{"compound": "amorphous indium-zinc oxide (1:5 In:Zn)", "system": "Zn atom (bonded to 3 O; to 4 O without the defect; 2.35 Å from the defect) at an O vacancy with one H 2.3 Å away (charge -1; as H on metal; the missing O was bonded to 1 In and 4 Zn; the metals nearest to the vacant site are Zn at 1.5 Å, Zn at 1.7 Å, Zn at 2.0 Å, Zn at 2.4 Å and In at 2.4 Å)", "method": "DFT (r2SCAN)", "remark": "not checked against measurements; a learned potential made the glass; it may ionize in a larger cell; metals trap two of the electrons, and in HSE06 such forms are almost never as stable as charge +1; without the cell's charged background, about 0.2 eV higher per unit of positive charge; with the core hole its sign may differ", "initial-state ΔBE(Zn 1s) vs. the Zn mean in the defect-free film [eV]": 0.66, "initial-state chemical shift of the Zn 1s XPS binding energy from the same atom's defect-free value [eV]": 0.62}